Simulation summary

melt-quenched amorphous InGaZnO$_{4}$ (quench rate 270 K/ps), Zn atom (bonded to 4 O; 3.87 Å from the defect) at an O vacancy holding one H (charge +1; as H on metal; the missing O was bonded to 2 In and 2 Ga; nearest metals Ga at 1.9 Å, In at 2.2 Å, Ga at 2.6 Å, In at 2.8 Å and In at 3.5 Å) / LAK on r2SCAN geometries (remark: such values missed their lab check; a learned potential made the glass) / ⁶⁷Zn quadrupolar coupling constant C_Q 17.1 MHz
amorphous In-Ga-Zn-O (In:Ga:Zn = 1:1:2), Zn atom (bonded to 4 O at 1.95 to 2.05 Å) (the higher in coupling of 2 such), pristine, quenched model 1 / LAK on r2SCAN geometries (remark: such values missed their lab check; a learned potential made the glass) / ⁶⁷Zn quadrupolar coupling constant C_Q 15.9 MHz
amorphous In-Ga-Zn-O (In:Ga:Zn = 1:1:4), Zn atom (bonded to 5 O; 3.71 Å from the defect) at an O vacancy (charge 0; the missing O was bonded to 2 Ga and 1 Zn; nearest metals Ga at 1.4 Å, Ga at 1.6 Å, Zn at 1.7 Å, Ga at 3.1 Å and Ga at 3.5 Å) / LAK on r2SCAN geometries (remark: such values missed their lab check; a learned potential made the glass) / ⁶⁷Zn quadrupolar coupling constant C_Q 14.5 MHz
a-InZnO (In:Zn = 1:3), Zn atom (bonded to 4 O; 3.26 Å from the defect) at interstitial H (charge -1; as H on metal; nearest metals Zn at 1.7 Å, Zn at 1.7 Å, Zn at 2.9 Å, In at 2.9 Å and Zn at 3.1 Å) / r2SCAN (remark: such values missed their lab check; a learned potential made the glass; usually not the lowest form at this charge) / ⁶⁷Zn quadrupolar coupling constant C_Q -13.2 MHz / asymmetry parameter η of the electric field gradient tensor 0.59